Computed values

DFT (PBEsol) gives the band of the O-H stretch of hydrogen-bonded OH bonded to two Hf (the higher in wavenumber of 2 such; one mode per cell) at the reacting site after the step O-H* + WF6 → O-WF5* + HF on hydroxylated monoclinic HfO2(-111) slab carrying 2.3 bridging and 2.3 terminal OH groups per square nanometer (1.3 nm² cell) (remark: such values missed their lab check in r2SCAN+rVV10; the product may have lower forms) a vibrational frequency in the harmonic approximation of 3344 cm⁻¹.

harmonic transition-state theory on rev-vdW-DF2 gives Mo(cyclo[CCHCHCHCHCH])(C6H6)* → Mo(C6H6)* + cyclo[CCHCHCHCHCH]* on Si-terminated Mo3Si(110) (remark: this method missed its lab check on barriers) a log10 of the forward rate constant in s⁻¹ at 200 °C of 8.1, a log10 of the forward rate constant in s⁻¹ at 300 °C of 8.9, a log10 of the forward rate constant in s⁻¹ at 400 °C of 9.5 and a 300 °C reverse rate constant per site at unit coverages, log10(k/s⁻¹) of 3.4.

PBEsol ΔSCF on r²SCAN geometries predicts that the complex formed by Zr incorporated on the Si sublattice and the O vacancy in alpha-quartz SiO2 (charge +2, atom: Zr with 6 O at 1.89 to 2.64 Å, part of the defect) (remark: such values missed their lab check, which had only other elements; an unsure alignment) has a Zr 3d binding energy minus that of zirconium substituting for silicon in charge state 0 of 1.96 eV.

DFT (r2SCAN) predicts that an O atom (neighbours Zn at 1.93 Å (which has 4 O), In at 2.05 Å (4 O), In at 2.21 Å (5 O), In at 2.59 Å (5 O); 3.42 Å from the defect) at an O vacancy holding one H (charge +1; as H on metal; the missing O was bonded to 2 In and 1 Ga; nearest metals In at 2.1 Å, In at 2.2 Å, Ga at 2.9 Å, Zn at 3.8 Å and Zn at 4.1 Å) in amorphous InGaZnO4 of low density (5.53 g/cm³) (remark: such values missed their lab check; a learned potential made the glass) has a ¹⁷O quadrupole coupling constant (C_Q) of 4.06 MHz and a quadrupolar asymmetry of 0.19.